DFT results

| Formula | Symmetry | Case | Theory | Remark | Result |
|---|---|---|---|---|---|
| (100)-oriented tetragonal Ba₄SbTe₂Cl surface | #139 | 10.3 Å thick | HSE06 | - | mean distance to the closest neighbouring atom 3.372 Å; film thickness t from the outermost nuclear positions 7.108 Å; closest atom–atom distance 3.250 Å |
| (110)-oriented orthorhombic Pd₂Sc₂Ge₃ surface | #63 | 7.8 Å thick | r2SCAN | - | mean distance to the closest neighbouring atom 2.557 Å; film thickness t from the outermost nuclear positions 6.728 Å; closest atom–atom distance 2.447 Å |
| cubic neptunium antimonide (NpSb) | #225 | (001)-oriented surface, 15.3 Å thick | PBEsol | - | mean distance to the closest neighbouring atom 3.022 Å; film thickness t from the outermost nuclear positions 12.59 Å; closest atom–atom distance 2.972 Å |
| (112̄0)-oriented trigonal InAuCo surface | #156 | 6.7 Å thick | PBEsol | - | mean distance to the closest neighbouring atom 2.600 Å; film thickness t from the outermost nuclear positions 5.144 Å; closest atom–atom distance 2.300 Å |
| (010)-oriented monoclinic ordered Cd₀.₄Zn₀.₆S surface | #8 | 3.9 Å thick | HSE06 | - | mean distance to the closest neighbouring atom 2.301 Å; film thickness t from the outermost nuclear positions 2.638 Å; closest atom–atom distance 2.255 Å |
| InGa4AsSb4 | Imm2 | (100) surface, 8.7 Å film | HSE06 | - | mean distance to the closest neighbouring atom 2.588 Å; film thickness t from the outermost nuclear positions 7.259 Å; closest atom–atom distance 2.431 Å |
| (112̄0)-oriented rhombohedral TiSrSb₂ surface | #166 | 6.2 Å thick | r2SCAN | - | mean distance to the closest neighbouring atom 2.892 Å; film thickness t from the outermost nuclear positions 4.909 Å; closest atom–atom distance 2.737 Å |
| TiMo | Pmmn | (010) surface, 4.4 Å film | r2SCAN | - | mean distance to the closest neighbouring atom 2.527 Å; film thickness t from the outermost nuclear positions 2.130 Å; closest atom–atom distance 2.427 Å |
| (101̄0)-oriented hexagonal Ru₃Sc₃Ge₂Si surface | #189 | 17.9 Å thick | r2SCAN | - | mean distance to the closest neighbouring atom 2.559 Å; film thickness t from the outermost nuclear positions 16.61 Å; closest atom–atom distance 2.380 Å |
| NbWS2Te2 | Cm | sheet, 1 layer | r2SCAN+D3(BJ) | - | mean distance to the closest neighbouring atom 2.523 Å; thickness between the outermost atoms 3.952 Å; unit-cell edge length a 3.393 Å; cell parameter along the b axis 5.897 Å |
| trigonal cesium nonachlorodibismuthate (Cs₃Bi₂Cl₉) | #150 | (101̄1)-oriented surface, 10.8 Å thick | PBEsol | - | mean distance to the closest neighbouring atom 2.814 Å; film thickness t from the outermost nuclear positions 9.978 Å; closest atom–atom distance 2.505 Å |
| MgBe2P2 | P-3m1 | (11-20) surface, 5.4 Å film | HSE06 | - | mean distance to the closest neighbouring atom 2.230 Å; film thickness t from the outermost nuclear positions 3.852 Å; closest atom–atom distance 2.108 Å |
| (110)-oriented orthorhombic AlZr₃N surface | #63 | 12.8 Å thick | r2SCAN | - | mean distance to the closest neighbouring atom 2.340 Å; film thickness t from the outermost nuclear positions 11.69 Å; closest atom–atom distance 2.063 Å |
| (100)-oriented tetragonal MoAgLiO₄ surface | #82 | 5.0 Å thick | HSE06 | - | mean distance to the closest neighbouring atom 1.841 Å; film thickness t from the outermost nuclear positions 4.987 Å; closest atom–atom distance 1.734 Å |
| (110)-oriented tetragonal Mn₅Ta₄Ti surface | #123 | 6.4 Å thick | PBEsol | - | mean distance to the closest neighbouring atom 2.558 Å; film thickness t from the outermost nuclear positions 4.367 Å; closest atom–atom distance 2.505 Å |
| triclinic copper(II) tantalate (CuTa₂O₆) | #2 | (100)-oriented surface, 7.3 Å thick | HSE06 | not the ground state | mean distance to the closest neighbouring atom 1.856 Å; film thickness t from the outermost nuclear positions 5.880 Å; closest atom–atom distance 1.793 Å |
| Ge2Bi2Se5 | Cm | (010) surface, 8.6 Å film | r2SCAN | - | mean distance to the closest neighbouring atom 2.602 Å; film thickness t from the outermost nuclear positions 5.755 Å; closest atom–atom distance 2.492 Å |
| SrAgBi | P4/nmm | (001) surface, 7.5 Å film | r2SCAN | - | mean distance to the closest neighbouring atom 3.137 Å; film thickness t from the outermost nuclear positions 4.393 Å; closest atom–atom distance 3.067 Å |
| Ca5Pd4Ag | P4/mmm | (101) surface, 6.9 Å film | r2SCAN | - | mean distance to the closest neighbouring atom 2.841 Å; film thickness t from the outermost nuclear positions 6.432 Å; closest atom–atom distance 2.763 Å |
| (100)-oriented tetragonal BiSnIn surface | #107 | 5.4 Å thick | r2SCAN | - | mean distance to the closest neighbouring atom 3.157 Å; film thickness t from the outermost nuclear positions 3.625 Å; closest atom–atom distance 3.024 Å |
| (100)-oriented monoclinic MoTi₄HfN₆ surface | #12 | 4.5 Å thick | r2SCAN | - | mean distance to the closest neighbouring atom 1.964 Å; film thickness t from the outermost nuclear positions 3.216 Å; closest atom–atom distance 1.893 Å |
| (010)-oriented orthorhombic Al₂NiRu₂Nb surface | #38 | 4.2 Å thick | r2SCAN | - | mean distance to the closest neighbouring atom 2.520 Å; film thickness t from the outermost nuclear positions 2.257 Å; closest atom–atom distance 2.493 Å |
| (110)-oriented tetragonal ordered InP₀.₅Sb₀.₅ surface | #122 | 6.6 Å thick | HSE06 | - | mean distance to the closest neighbouring atom 2.605 Å; film thickness t from the outermost nuclear positions 5.177 Å; closest atom–atom distance 2.509 Å |
| Y6CoCu5 | Immm | (001) surface, 7.2 Å film | r2SCAN | - | mean distance to the closest neighbouring atom 2.859 Å; film thickness t from the outermost nuclear positions 4.756 Å; closest atom–atom distance 2.793 Å |